Simulation summary

* A-type La2O3, complex of La-site Hf and the La vacancy, charge -1, spin 1/2, about C1 symmetry, nucleus: La with 7 O at 2.38 to 2.79 Å, 2.57 Å from the atom with the most spin: r2SCAN on HSE06 geometries (remark: this charge is never the stable one; not fully relaxed; the isotropic part lacks core polarization) isotropic hyperfine constant a_iso of ¹³⁹La -12.2 MHz, anisotropic ¹³⁹La hyperfine coupling constant b (A∥ = a + 2b) 1.41 MHz